DFT results

Si-site Al at the symmetric tilt grain boundary with (103) boundary plane and [010] tilt axis in C11b WSi$_2$, 1 solute atom per 1.00 nm²
functional: RPBE
remark: not checked against measurements
energy change on moving the solute from a substitutional site in bulk WSi$_2$ to the most stable segregation site: -0.30 eV